First-principles data

A (001) slab of tetragonal HfMoN (No. 129) was studied in RPBE (remark: on (001), next to Hf and N), where its DFT-RPBE H2 dissociation barrier starting from the gas-phase molecule equals 0.785 eV, its E_TS for H2 dissociation in RPBE equals 0.78 eV and its dissociative chemisorption energy of H2 with fragments on neighbouring sites at the RPBE level equals 0.72 eV. A (111) slab of cubic LaIn3 (No. 221) was studied in RPBE (remark: on (111), next to In and La), where its DFT-RPBE H2 dissociation barrier starting from the gas-phase molecule equals 0.609 eV, its RPBE energy barrier for H2 dissociation from the molecularly adsorbed state equals 0.68 eV, its E_TS for H2 dissociation in RPBE equals 0.61 eV and its dissociative chemisorption energy of H2 with fragments on neighbouring sites at the RPBE level equals 0.27 eV. A (110) slab of tetragonal Fe4Co (No. 139) was studied in RPBE (remark: on (110), nearest to Fe), where its DFT-RPBE H2 dissociation barrier starting from the gas-phase molecule equals 0.097 eV. Within RPBE, the (10-11) surface of hexagonal ZrO (P-62m) (remark: on (10−11), with the saddle 0.24 eV below the gas) is found to have a DFT-RPBE H2 dissociation barrier starting from the gas-phase molecule of 0.00 eV. A (131) slab of monoclinic Sr5YO6 (No. 12) was studied in RPBE (remark: on (131), next to O and Sr), where its DFT-RPBE H2 dissociation barrier starting from the gas-phase molecule equals 0.603 eV, its E_TS for H2 dissociation in RPBE equals 0.60 eV and its dissociative chemisorption energy of H2 with fragments on neighbouring sites at the RPBE level equals 0.52 eV. A (510) slab of monoclinic Ti3Ni7 (No. 12) was studied in RPBE (remark: on (510)), where its DFT-RPBE H2 dissociation barrier starting from the gas-phase molecule equals 0.00 eV. A (001) slab of tetragonal ScMg2Ni (No. 139) was studied in RPBE (remark: on the ScMg side of (001), next to Sc), where its DFT-RPBE H2 dissociation barrier starting from the gas-phase molecule equals 0.322 eV and its E_TS for H2 dissociation in RPBE equals 0.32 eV. A (11-20) slab of rhombohedral ZnAlSbTe (No. 160) was studied in RPBE (remark: on (11−20), nearest to Al), where its DFT-RPBE H2 dissociation barrier starting from the gas-phase molecule equals 1.13 eV and its E_TS for H2 dissociation in RPBE equals 1.13 eV.